First-principles data

| crystal | symmetry | system | functional | result |
|---|---|---|---|---|
| Co2Ni2VGe | P3m1, No. 156 | at 5 GPa | PBEsol | unit-cell parameter a 3.928 angstrom; lattice parameter c 4.849 angstrom; crystallographic density Dx 9.195 g/cm3; ⟨dNN⟩ 2.365 angstrom; average V-site bond length (14 nearest neighbors) 2.570 angstrom |
| Fe3In2 | R-3m, No. 166 | - | PET-OMat-S (machine-learned potential) | C44 30.51 GPa |